With SCAN, we obtain for SrAg4AsBi (space group R3m) (on the lattice of SrAg4SbBi) a D(E) averaged from about 0.2 eV below to about 0.2 eV above E_F of 0.149 states/eV per atom. With DFT (PBE), we obtain for 15R-SZn (under +2.25% shear between [11-20] and [1-100]) a hole conductivity effective mass (directional harmonic mean) of 0.471 m0, a strain energy of 0.848 meV per atom and a shearing stress (τ) of 0.678 GPa. As measured, unstrained SZn (phase not stated) has a hole mass of 0.59 m_e. With PBE+D3(BJ), we obtain for trigonal SSeSn (space group No. 164) a formation energy per atom of -0.4 eV per atom. Calculations on Cd3GeO4 (space group Cm) with DFT (LDA) yield a calculated bandgap of 0.0 eV. Calculations on cubic B12Gd (space group No. 225) (uniaxial strain ∥ [110]: +2%, transverse dimensions constant) with DFT (PBEsol) yield a D(E) averaged from about 0.4 eV below to about 0.4 eV above E_F of 0.089 states/eV per atom, a spin polarization near E_F of -18.24 %, a maximum local spin moment of 6.720 μ_B, a strain energy of 4.880 meV per atom and a longitudinal stress in uniaxial tension (+) or compression (−) of 9.766 GPa. Calculations on trigonal HSi (space group No. 164) ((0001) biaxial strain, ε = -3%) with PET-MAD-S 1.6+D3(BJ) (machine-learned potential) (remark: without LO-TO splitting) yield a highest-frequency Γ mode without LO–TO splitting of 2204 cm-1. Calculations on tetragonal O4Sn3Zn (space group No. 99) (at 1 GPa) with DFT (LDA) yield a hole conductivity effective mass (directional harmonic mean) of 0.923 m0. With r2SCAN+rVV10, we obtain for trirutile Fe2O6Te (antiferromagnetic order between adjacent (100) planes) a net magnetization of 0.0 Bohr magnetons per atom. With DFT (PBEsol), we obtain for orthorhombic PtRu3 (space group No. 44) ((001) biaxial strain, ε = +0.75%) a D(E) averaged from about 0.2 eV below to about 0.2 eV above E_F of 1.086 states/eV per atom, a ⟨v_F⟩ of 3.907 10⁵ m/s, a strain energy of 3.074 meV per atom and an average in-plane stress (σ_xx + σ_yy)/2 (tensile > 0) of 4.753 GPa. Calculations on tetragonal CsKMgS2 (space group No. 115) with DFT (PBEsol) yield a V/N of 30 Å³/atom. With DFT (r2SCAN), we obtain for rhombohedral C3Ge2 (space group No. 160) ((0001) biaxial strain, ε = -3%) a calculated bandgap of 0.0 eV. Calculations on triclinic Al2As4Ga3InP2 (space group No. 1) (+1% uniaxial strain parallel to [100]) with PET-OMat-S (machine-learned potential) yield a V/N of 24 Å³/atom. With SevenNet-l3i5 (machine-learned potential), we obtain for monoclinic Ba4Cl3Co2P3 (space group No. 12) an arithmetic mean of the Voigt and Reuss shear moduli of 13.80 GPa and a Hill-averaged Young's modulus of 36.17 GPa. With DFT (PBEsol), we obtain for rhombohedral Ga7N4P3 (space group No. 160) (uniaxial strain ∥ [0001]: +3%, transverse dimensions constant) a mean nearest-neighbor separation of 2.083 Å, a minimum first-shell distance around P of 2.256 Å and a largest P–ligand distance in the first coordination shell of 2.427 Å. Calculations on α-Ti (space group P63/mmc) (+3% uniaxial strain along [11-20]) with PET-OMat-S (machine-learned potential) yield a strain energy of 7.250 meV per atom and a longitudinal stress in uniaxial tension (+) or compression (−) of 3.490 GPa. With PET-OMat-S (machine-learned potential), we obtain for trigonal AlB5N3P3 (space group No. 156) (remark: doubtful: it includes the strain energy of another functional's geometry) a formation energy per atom of 0.1 eV per atom. With DFT (PBE), we obtain for monoclinic Ga7P4Sb3 (space group No. 8) ((001) biaxial strain, ε = +1.5%) a strain energy of 3.721 meV per atom and an average in-plane stress (σ_xx + σ_yy)/2 (tensile > 0) of 1.680 GPa. Calculations on tetragonal CoMnNi6 (space group No. 123) with LAK (remark: doubtful: it includes the strain energy of another functional's geometry) yield a formation energy per atom of -0.1 eV per atom. Calculations on rhombohedral GaInSSe (space group No. 160) with PBE+D3 yield an elastic tensor component C13 of 12.41 GPa, an elastic tensor component C33 of 45.54 GPa and an elastic tensor component C44 of 11.87 GPa. With DFT (PBE), we obtain for a 2D sheet of HfTe4V a net magnetization of 0.2 Bohr magnetons per atom. With PET-OMAD-S (machine-learned potential), we obtain for rhombohedral InLiO2 (space group No. 166) (-1.5% uniaxial strain parallel to [0001]) a V/N of 11 Å³/atom. Calculations on Li4In2GaAs (space group R-3m) with DFT (PBEsol) yield a V/N of 17 Å³/atom. With DFT (r2SCAN), we obtain for orthorhombic O3SrZr (space group No. 62) a conduction-band effective mass of 0.69 m0. With DFT (PBEsol), we obtain for Ta3Si3C5 (space group Cm) (+2% biaxial strain in the (001) plane) a V/N of 11 Å³/atom. With LAK, we obtain for monoclinic GeNi2Pd2Si3 (space group No. 6) ((001) biaxial strain, ε = -1%) a D(E) averaged from about 0.2 eV below to about 0.2 eV above E_F of 0.321 states/eV per atom. Calculations on monoclinic O9Pb3Sn2Ti (space group No. 6) with PW91 (remark: doubtful: it includes the strain energy of another functional's geometry) yield a formation energy per atom of -1.7 eV per atom. Calculations on Sr4AlVO8 (space group C2/m) with PET-MAD-S 1.6 (machine-learned potential) yield an arithmetic mean of the Voigt and Reuss shear moduli of 83.13 GPa and a Hill-averaged Young's modulus of 205.6 GPa. With DFT (PBEsol), we obtain for tetragonal O5TiW (space group No. 107) a V/N of 17 Å³/atom. Calculations on trigonal Bi2GeSb2Te7 (space group No. 156) with rev-vdW-DF2 yield a unit-cell parameter a of 4.346 Å, a unit cell dimension c of 23.83 Å, a density ρ of 6.933 g cm⁻³ and a mean nearest-neighbor separation of 3.055 Å. With MACE-MPA-0 (machine-learned potential), we obtain for rhombohedral AlGaO6Sc2 (space group No. 146) an arithmetic mean of the Voigt and Reuss shear moduli of 87.39 GPa, a Hill-averaged Young's modulus of 224.7 GPa, an elastic tensor component C11 of 336.1 GPa, an elastic tensor component C12 of 156.0 GPa, an elastic tensor component C13 of 97.03 GPa and an elastic tensor component C33 of 240.9 GPa. With MACE-MPA-0 (machine-learned potential), we obtain for orthorhombic AlKO6Ti2 (space group No. 38) a formation energy per atom of -2.9 eV per atom. Calculations on rhombohedral AgF2Li (space group No. 166) with DFT (PBE) yield a V/N of 13 Å³/atom.